Computed values

[r²SCAN+rVV10] α-ZrNBr: static dielectric constant = 15.4
[r2SCAN meta-GGA] InGaS2 (Pmn21, #31): magnetic moment per atom = 0.00 Bohr magnetons per atom
[r2SCAN meta-GGA] Y3ThCoC3 (Imm2, #44): crystal density = 6.66 g/cm3, energy above the convex hull of competing phases = 42 meV/atom, energy of cohesion = 6.09 eV atom⁻¹, density of states at the Fermi energy = 0.54 per eV per atom
[HSE06 hybrid DFT] NaGeNbO5 (P21/c, #14): calculated energy gap = 4.87 eV